| crystal | space group | case | theory | remark | computed bandgap [eV] | measured |
|---|---|---|---|---|---|---|
| Al2PAs | R3m | - | revPBE | - | 1.43 | - |
| HfNb3O8 | Cmmm, no. 65 | +1.6% axial strain along [100] at fixed cross-section | PBE | - | 0.00 | - |
| AlTiGeN | P-6m2, no. 187 | biaxial ε_∥ = -2%, (0001) plane | rev-vdW-DF2 | - | 0.00 | - |
| Ni2PtPd | C2/m | -3% biaxial strain in the (001) plane | WC | - | 0.00 | - |
| InSbSe2Te | R3m, no. 160 | - | LDA (VWN) | doubtful: the gap is so narrow that the bands may be crossed or inverted | 0.09 | - |
| HfSnO4 | Cmmm | +2.4% biaxial strain in the (001) plane | PBE0@PBE | - | 4.69 | - |
| PbHgSe2 | P3m1, no. 156 | - | HSE06 | - | 0.95 | - |
| stannite copper zinc tin selenide | - | - | PBE | - | 0.00 | Cu2ZnSnSe4 (tetragonal, I-4): band gap = 1.0 eV |